Calculated properties

[r2SCAN meta-GGA] diamond cubic Si (Fd-3m), C on Si's site next to Ga on Si's site, charge -1, C3v symmetry, local vibrational mode: the highest of 2, 2-fold degenerate: harmonic vibrational frequency shift on substituting ¹³C for the defect's ¹²C = -20.4 cm-1
[r2SCAN meta-GGA] β-Si3N4, C substituting for Si (C_Si), charge +1, Cs symmetry, local vibrational mode: the 2nd highest of 2: harmonic vibrational frequency shift on substituting ¹³C for the defect's ¹²C = -27.2 cm-1
[r2SCAN meta-GGA] monoclinic HfO2, Ta–H defect pair (Ta_Hf–H_i), charge 0, C1 symmetry, local vibrational mode: the 3rd highest of 3: harmonic wavenumber shift Δν for ¹⁸O-for-¹⁶O substitution at a neighboring oxygen atom = -3.3 cm-1
[r2SCAN meta-GGA] α-quartz SiO2, B–F defect pair (B_Si–F_O), charge 0, C1 symmetry, local vibrational mode: the highest of 5, mainly a stretch of O-B (remark: its lab check passed, but had no case like this): isotopic shift Δν in the harmonic approximation (¹⁰B relative to ¹¹B at the B atom of the defect) = 36.2 cm-1, harmonic isotopic shift on replacing ¹⁶O with ¹⁸O at a site 1.37 Å from the defect's B = -13.0 cm-1
[r2SCAN meta-GGA] hexagonal GaN, Al–N defect pair (Al_Ga–N_i), charge -1, C1 symmetry, local vibrational mode: the 8th highest of 8, in a phonon gap (remark: its lab check passed, but had no case like this): harmonic wavenumber shift Δν for ¹⁵N-for-¹⁴N substitution at the defect's nitrogen atom = -1.6 cm-1
[r2SCAN meta-GGA] 4H-SiC (P63mc), interstitial C next to interstitial H, 4H polytype, charge 0, Cs symmetry, local vibrational mode: the 2nd highest of 7, a bend or wag of H across its bond to C: harmonic vibrational frequency shift on substituting ¹³C for the defect's ¹²C = -2.3 cm-1, change in harmonic wavenumber when one carbon-12 atom 1.40 Å from the defect's carbon is replaced by carbon-13 = -10.1 cm-1
[r2SCAN meta-GGA] ZnGaInO4 (No. 10), Mg–O defect pair (Mg_Zn–O_i), Ga and Zn ordered in rows, charge +2, C1 symmetry, local vibrational mode: the only one (remark: its lab check passed, but had no case like this): ν_harm(¹⁸O) − ν_harm(¹⁶O) for isotopic substitution of the defect O = -28.1 cm-1, harmonic ¹⁶O → ¹⁸O isotope shift for an O atom 1.45 Å from the defect O atom = -13.6 cm-1
[r2SCAN meta-GGA] ordered Hf0.5Zr0.5O2 (No. 7), N interstitial (N_i), polar orthorhombic phase, Hf and Zr in alternate (001) planes, charge 0, at a 3-fold site of O, C1 symmetry, local vibrational mode: the only one, mainly a stretch of O-N (remark: its lab check passed, but had no case like this): harmonic wavenumber shift Δν for ¹⁵N-for-¹⁴N substitution at the defect's nitrogen atom = -21.7 cm-1, harmonic isotopic shift on replacing ¹⁶O with ¹⁸O at a site 1.35 Å from the defect's N = -26.5 cm-1
[r2SCAN meta-GGA] α-Al2O3 (R-3c), C on Al's site next to C on Al's site, charge -4, C1 symmetry, local vibrational mode: the 3rd highest of 5, mainly a stretch of O-C (remark: its lab check passed, but had no case like this): harmonic vibrational frequency shift on substituting ¹³C for both ¹²C atoms of the defect = -23.8 cm-1, harmonic isotopic shift on replacing ¹⁶O with ¹⁸O at a site 1.36 Å from the defect's C = -18.7 cm-1
[r2SCAN meta-GGA] B1 MgO, B–B defect pair (B_Mg–B_Mg), charge 0, C2 symmetry, local vibrational mode: the 6th highest of 6 (remark: its lab check passed, but had no case like this; the structure may be metastable in r2SCAN; may lie within the host's longitudinal optical band): harmonic frequency shift Δω of the defect with a ¹⁰B–¹⁰B pair relative to ¹¹B–¹¹B = 17.6 cm-1, harmonic isotopic shift on replacing ¹⁶O with ¹⁸O at a site 1.49 Å from the defect's B = -3.8 cm-1
[r2SCAN meta-GGA] w-AlN, C interstitial (C_i), charge -2, Cs symmetry, local vibrational mode: the highest of 2: harmonic vibrational frequency shift on substituting ¹³C for the defect's ¹²C = -25.8 cm-1, isotopic shift in harmonic frequency on replacing ¹⁴N with ¹⁵N at a site 1.53 Å from the defect's C = -11.7 cm-1